DFT results

PBEsol run on cubic Y₃Al in Pm3̄m, wavelength: 633, thickness: 10 finished: chroma = 14, flat-surface solar absorptance = 39 %, light transmittance τv of a layer of thickness 10 nm under daylight illumination = 30 %, width of the photon-energy interval showing hyperbolic behaviour = 0.00 eV, reflectance difference between polarizations at 633 nm = 0 points, volume-normalized absorption cross-section of a small spherical particle in water, averaged over λ = 400–700 nm = 21.1 μm² per μm³